First-principles data

Calculations on the gas-phase reaction WCl2(OH)4 → WCl(OH)4 + Cl with a collision-limit estimate on r2SCAN-D4//PBE0-D3(BJ) (remark: not checked against measurements) yield a log10 of an upper bound on the high-pressure rate constant in s⁻¹ (200 °C) of -15.0, a log10 of an upper bound on the high-pressure rate constant in s⁻¹ (300 °C) of -9.5 and a log10 of an upper bound on the high-pressure rate constant in s⁻¹ (400 °C) of -5.6.
Calculations on the gas-phase reaction SiF2Cl2 → SiFCl2 + F with a collision-limit estimate on ωB97M-V//PBE0-D3(BJ) (remark: not checked against measurements) yield a log10 of an upper bound on the high-pressure rate constant in s⁻¹ (200 °C) of -54.7, a log10 of an upper bound on the high-pressure rate constant in s⁻¹ (300 °C) of -42.0 and a log10 of an upper bound on the high-pressure rate constant in s⁻¹ (400 °C) of -33.1.
Calculations on the gas-phase reaction WO3 → WO2 + O with a collision-limit estimate on ωB97M(2)//PBE0-D3(BJ) (remark: not checked against measurements) yield a log10 of an upper bound on the high-pressure rate constant in s⁻¹ (200 °C) of -48.0, a log10 of an upper bound on the high-pressure rate constant in s⁻¹ (300 °C) of -36.6 and a log10 of an upper bound on the high-pressure rate constant in s⁻¹ (400 °C) of -28.6.
With a collision-limit estimate on r2SCAN-D4//PBE0-D3(BJ), we obtain for the gas-phase reaction [AlH2Br]2 → 2 AlH2Br (remark: not checked against measurements) a log10 of an upper bound on the high-pressure rate constant in s⁻¹ (200 °C) of 2.9, a log10 of an upper bound on the high-pressure rate constant in s⁻¹ (300 °C) of 5.4 and a log10 of an upper bound on the high-pressure rate constant in s⁻¹ (400 °C) of 7.2.
With a collision-limit estimate on r2SCAN-D4//PBE0-D3(BJ), we obtain for the gas-phase reaction AuMe(vtms) → AuMe + SiMe3(vinyl) (vtms: vinyltrimethylsilane) (remark: not checked against measurements) a log10 of an upper bound on the high-pressure rate constant in s⁻¹ (200 °C) of 3.1, a log10 of an upper bound on the high-pressure rate constant in s⁻¹ (300 °C) of 5.7 and a log10 of an upper bound on the high-pressure rate constant in s⁻¹ (400 °C) of 7.5.
Calculations on the gas-phase reaction [Pb(OEt)2]2 → 2 Pb(OEt)2 with a collision-limit estimate on ωB97M-V//PBE0-D3(BJ) (remark: not checked against measurements) yield a log10 of an upper bound on the high-pressure rate constant in s⁻¹ (200 °C) of -0.1, a log10 of an upper bound on the high-pressure rate constant in s⁻¹ (300 °C) of 3.4 and a log10 of an upper bound on the high-pressure rate constant in s⁻¹ (400 °C) of 5.8.
With a collision-limit estimate on CCSD(T)//PBE0-D3(BJ), we obtain for the gas-phase reaction Si(iPr)F3 → SiF3 + iPr (remark: not checked against measurements) a log10 of an upper bound on the high-pressure rate constant in s⁻¹ (200 °C) of -23.8, a log10 of an upper bound on the high-pressure rate constant in s⁻¹ (300 °C) of -16.2 and a log10 of an upper bound on the high-pressure rate constant in s⁻¹ (400 °C) of -10.9.
Calculations on the gas-phase reaction B(NH2)2(NMe2) → B(NH2)2 + NMe2 with a collision-limit estimate on PBE0-D3(BJ) (remark: not checked against measurements) yield a log10 of an upper bound on the high-pressure rate constant in s⁻¹ (200 °C) of -29.9, a log10 of an upper bound on the high-pressure rate constant in s⁻¹ (300 °C) of -21.4 and a log10 of an upper bound on the high-pressure rate constant in s⁻¹ (400 °C) of -15.3.